Calculated properties

Task: estimate the ωB97M-V/SMD//B3LYP-D4 result for the fourth transition state in the aqueous cleavage of the Si-Ge bond of SiH2(GeH3)-GeH3 (a cluster model of SiGe) by HF2⁻ (6 further explicit waters, etchant at 1 mol/L, associative path; at this point: H transfer).
Answer: intrinsic atomic orbital charge on the central Si 0.98 e and intrinsic atomic orbital charge on the leaving Ge -0.17 e